Computed values

Task: estimate the DFT-PBEsol result for a neutral Fe-on-Y antisite (16-fold site) in Y3Fe7Si2 (C2/m) (36-atom cell).
Answer: mean radial shift ⟨Δr⟩ of the defect's first neighbours (negative if inward) -0.064 angstrom and maximum change in position of a host atom 0.104 angstrom

Q: What does DFT (r2SCAN) give for a neutral Ta-on-Sn antisite defect (Ta_Sn) in TaSn2 (P3112) (27-atom supercell)?
A: The mean radial shift ⟨Δr⟩ of the defect's first neighbours (negative if inward) is -0.068 angstrom and the maximum change in position of a host atom is 0.173 angstrom.

Q: What does DFT (r2SCAN) give for a neutral Ca vacancy (V_Ca) (site 1 of 2) in Ca2HfZrSb4 (P2/m) (32-atom supercell)?
A: The mean radial shift ⟨Δr⟩ of the defect's first neighbours (negative if inward) is -0.056 angstrom and the maximum change in position of a host atom is 0.085 angstrom.

Q: What does DFT (r2SCAN) give for a neutral Hf vacancy (V_Hf) (site 3 of 3) in Hf5Ga2N3 (R-3m) (40-atom supercell)?
A: The mean radial shift ⟨Δr⟩ of the defect's first neighbours (negative if inward) is 0.056 angstrom and the maximum change in position of a host atom is 0.138 angstrom.